{"compound": "amorphous HfO2 on amorphous InGaZn4O7", "system": "O atom (bonded to 3 Zn at 1.94 to 2.08 Å and 1 In at 2.21 Å; 4.9 Å from the defect's centre; 3.3 Å into the amorphous InGaZn4O7 from the interface) at an O vacancy with added N (charge +2; spin moment 1 μB; 0.6 Å into the amorphous HfO2 from the interface) in a stack", "method": "r2SCAN ΔSCF on HSE06 geometries", "remark": "atoms' shifts narrowly missed their lab check; one small model of the interface; the mean of any spin-split line; includes a wider rearrangement of the stack", "XPS binding-energy shift of O 1s from the same atom's defect-free value [eV]": 0.54}
{"compound": "amorphous phase of In-Ga-Zn-O with 1:1:2 cation stoichiometry", "system": "O atom (of those within 4 Å) whose 1s level changes most at an O vacancy holding one H (charge +1)", "method": "r2SCAN ΔSCF", "remark": "not checked against measurements; a learned potential made the glass; without the cell's charged background, about 0.2 eV higher per unit of positive charge; some sites include a lasting rearrangement of the glass", "mean O 1s binding energy of the 5 sites bound to 1 In, 1 Ga and 2 Zn minus that of all O atoms in the defect-free film [eV]": 0.37}
{"compound": "a-HfO2 on a-Al2O3", "system": "O atom (bonded to 3 Al at 1.75 to 1.93 Å; 1.2 Å from the defect's centre; 3.1 Å into the amorphous Al2O3 from the interface) at an O vacancy (charge +2; 3.1 Å into the amorphous Al2O3 from the interface) in a stack", "method": "PBEsol ΔSCF on HSE06 geometries", "remark": "atoms' shifts narrowly missed their lab check; one small model of the interface; atoms move off their sites; the defect has rebonded away from its first site", "core-level shift (CLS) of O 1s from its mean binding energy inside the pristine (defect-free) amorphous Al2O3 [eV]": 1.04, "initial-state component of the O 1s binding-energy shift, referenced to the average peak position inside the pristine a-Al2O3 [eV]": 1.01, "final-state contribution to the O 1s core-level shift relative to the mean line inside defect-free amorphous Al2O3 [eV]": 0.03}
{"compound": "amorphous HfO2 on single-layer WS2", "system": "O atom (bonded to 3 Hf at 2.01 to 2.17 Å; 2.5 Å from the defect's centre; 4.1 Å into the amorphous HfO2 from the interface) at an O vacancy (charge 0; 3.2 Å into the amorphous HfO2 from the interface) in a stack", "method": "r2SCAN ΔSCF on HSE06+D3(BJ) geometries", "remark": "atoms' shifts narrowly missed their lab check; one small model of the interface", "core-level shift (CLS) of O 1s from its mean binding energy inside the pristine (defect-free) amorphous HfO2 [eV]": 0.00}
{"compound": "surface-hydroxylated m-HfO2(-111) (2.3 OH_t and 2.3 OH_br per nm²)", "system": "O atom (in C12H27HfO3; bonded to C and Hf) of the adsorbed product of the step O-H* + Hf(OtBu)4 → O-Hf(OtBu)3* + tBuOH, areal coverage of 0.76 per square nanometer", "method": "r2SCAN ΔSCF on r2SCAN+rVV10 geometries", "remark": "not checked against measurements; the product may have lower forms", "core-level O 1s binding-energy shift (relative to O bonded to C and Hf in gaseous Hf(OtBu)4) [eV]": -0.05}
{"compound": "Si(100)-(2×1) with one OH and one H coadsorbed on each dimer in a non-alternating arrangement along the row", "system": "O atom (in a molecule with no bond to the surface; bonded to C; accepting 2 H bonds from O) of intact adsorbed acetone, areal coverage of 0.85 per square nanometer", "method": "r2SCAN ΔSCF on r2SCAN+rVV10 geometries", "remark": "not checked against measurements; the surface is metastable, as it has a lower form; at best metastable, as a reacted form is lower; less sure, as electrons probably drifted into a level that the hole pulls down; a charge-transfer final state, so the main line may lie higher", "core-level O 1s binding-energy shift (relative to O bonded to C in gaseous acetone) [eV]": -0.63, "final-state (screening) part of the O 1s shift (relative to O bonded to C in gaseous acetone) [eV]": -2.40}
{"compound": "SiO2 film on (1-100)-oriented 4H-SiC", "system": "O atom (bonded to 1 H at 0.96 Å and 1 Si at 1.64 Å with an angle of 114°; bonded to the added H; 1.7 Å into the amorphous SiO2 from the interface) at interstitial H (charge 0; spin moment 1 μB; 1.8 Å into the amorphous SiO2 from the interface) in a stack", "method": "r2SCAN ΔSCF on HSE06 geometries", "remark": "atoms' shifts narrowly missed their lab check; one small model of the interface; the mean of any spin-split line; its carriers may lie in a trap of the stack's own; the H stays a proton, with its electrons on the stack's own atoms", "core-level shift (CLS) of O 1s from its mean binding energy inside the pristine (defect-free) amorphous SiO2 [eV]": -0.40}
{"compound": "In-Zn-O in the amorphous phase (In:Zn at. ratio 2:1)", "system": "O atom (neighbours In at 2.10 Å (which has 3 O), In at 2.10 Å (5 O), In at 2.24 Å (6 O); 2.3 Å from the defect) at an O vacancy (charge 0; the missing O was bonded to 4 In; nearest metals In at 1.4 Å, In at 2.0 Å, In at 2.4 Å, In at 2.8 Å and Zn at 3.7 Å)", "method": "HSE06 ΔSCF on r2SCAN geometries", "remark": "not checked against measurements; a learned potential made the glass", "core-electron binding energy shift ΔCEBE of O 1s from the O mean in the defect-free film [eV]": -0.17}
{"compound": "amorphous In-Ga oxide (In:Ga = 2:1)", "system": "O atom (of a hydroxyl; neighbours In at 2.22 Å (which has 6 O), In at 2.24 Å (5 O), In at 2.41 Å (4 O); H at 0.989 Å; 0.99 Å from the defect) at interstitial H (charge -1; as a hydroxyl; nearest metals Ga at 2.4 Å, In at 2.5 Å, In at 2.6 Å, In at 2.6 Å and In at 2.9 Å)", "method": "r2SCAN ΔSCF", "remark": "a learned potential made the glass; it may ionize in a larger cell; metals trap two of the electrons, and in HSE06 such forms are almost never as stable as charge +1; without the cell's charged background, about 0.2 eV higher per unit of positive charge", "core-electron binding energy shift ΔCEBE of O 1s from the O mean in the defect-free film [eV]": 1.06}
{"compound": "amorphous Ga-Zn oxide (Ga:Zn = 2:1)", "system": "O atom (neighbours Ga at 1.86 Å (which has 4 O), Ga at 2.03 Å (4 O), Zn at 2.03 Å (5 O), Zn at 2.07 Å (5 O); 3.77 Å from the defect) at an O vacancy with one H 3.6 Å away (charge -1; as H on metal; the missing O was bonded to 2 Ga and 1 Zn; the metals nearest to the vacant site are Ga at 1.5 Å, Ga at 1.6 Å, Zn at 2.1 Å, Ga at 3.2 Å and Ga at 3.2 Å)", "method": "r2SCAN ΔSCF", "remark": "not checked against measurements; a learned potential made the glass; metals trap two of the electrons; includes a lasting rearrangement of the glass; without the cell's charged background, about 0.2 eV higher per unit of positive charge", "core-electron binding energy shift ΔCEBE of O 1s from the O mean in the defect-free film [eV]": -0.36}
{"compound": "a-HfO2 on a-SiO2", "system": "O atom (bonded to 3 Hf at 2.05 to 2.11 Å; 2.5 Å from the defect's centre; 2.1 Å into the amorphous HfO2 from the interface) at an O vacancy with added H (charge -1; 1.6 Å into the amorphous HfO2 from the interface) in a stack", "method": "HSE06 ΔSCF", "remark": "atoms' shifts narrowly missed their lab check; one small model of the interface; includes a wider rearrangement of the stack; atoms move off their sites", "core-level shift (CLS) of O 1s from its mean binding energy inside the pristine (defect-free) amorphous HfO2 [eV]": -0.35}
{"compound": "rutile germanium(IV) oxide", "space_group": "P4_2/mnm, No. 136", "system": "Cd substituting for Ge (Cd_Ge), charge -2, atom: O with 2 Ge at 1.79 to 1.80 Å and 1 Cd at 2.14 Å, 2.1 Å from the defect", "method": "r2SCAN ΔSCF", "remark": "such values missed their lab check", "ΔE_B(O 1s) relative to the perfect crystal [eV]": -1.69, "O 1s initial-state CLS vs. defect-free bulk [eV]": -1.85, "final-state contribution to the O 1s core-level shift relative to the perfect crystal [eV]": 0.16}
{"compound": "film of Hf0.5Zr0.5O2 on SiO2-covered Si(001)", "system": "O atom (bonded to 2 Si at 1.61 to 1.70 Å with an angle of 160°; 1.7 Å from the defect's centre; at the Si/SiO2 interface at the channel's lower face) at a Si dangling bond (backed by two Si and one O) (charge -1; 0.1 Å into the Si from the Si/SiO2 interface at the channel's lower face) in a stack", "method": "r2SCAN ΔSCF on HSE06 geometries", "remark": "atoms' shifts narrowly missed their lab check; one small model of the interface", "XPS binding-energy shift of O 1s from the same atom's defect-free value [eV]": -1.03}
{"compound": "In-Ga-O in the amorphous phase (In:Ga at. ratio 1:2)", "system": "O atom (neighbours Ga at 1.82 Å (which has 4 O), Ga at 1.87 Å (4 O), In at 2.14 Å (5 O)), sample 7, generated by quenching, no defect introduced", "method": "LAK ΔSCF on r2SCAN geometries", "remark": "not checked against measurements; a learned potential made the glass", "core-electron binding energy shift ΔCEBE of O 1s from the O mean in the defect-free film [eV]": -0.04}
{"compound": "amorphous phase of In-Ga-Zn-O with 3:2:1 cation stoichiometry", "system": "O atom (of those within 4 Å) whose 1s level changes most at interstitial H (charge -1)", "method": "r2SCAN ΔSCF", "remark": "not checked against measurements; a learned potential made the glass; without the cell's charged background, about 0.2 eV higher per unit of positive charge; some sites aren't minima in HSE06; some sites include a lasting rearrangement of the glass; most sites probably have a lower form", "mean O 1s core-level binding-energy shift over 32 sites (relative to the O mean in the defect-free film) [eV]": -0.23, "O 1s BE shift vs. the defect-free film's O mean (lowest of 32 sites) [eV]": -0.87, "O 1s core-level binding energy shift relative to the O average in the defect-free film (maximum over 32 sites) [eV]": 0.75, "average O 1s BE shift for the 7 sites with 2 In and 1 Ga nearest neighbors (vs. the O mean in the defect-free film) [eV]": -0.21, "average O 1s BE shift for the 5 sites with 2 In and 2 Ga nearest neighbors (vs. the O mean in the defect-free film) [eV]": -0.03, "average O 1s BE shift for the 6 sites with 3 In and 1 Zn nearest neighbors (vs. the O mean in the defect-free film) [eV]": -0.43}
{"compound": "amorphous HfO2 on amorphous In3GaZn2O8", "system": "O atom (bonded to 1 H at 0.97 Å and 2 Hf at 2.10 to 2.29 Å; bonded to the added H; 1.4 Å into the amorphous HfO2 from the interface) at an O vacancy with added 2 H (charge +4; 0.7 Å into the amorphous HfO2 from the interface) in a stack", "method": "r2SCAN ΔSCF on HSE06 geometries", "remark": "atoms' shifts narrowly missed their lab check; one small model of the interface; includes a wider rearrangement of the stack; the passivant doesn't stay bonded at the defect", "XPS binding-energy shift of O 1s from the same atom's defect-free value [eV]": 2.46}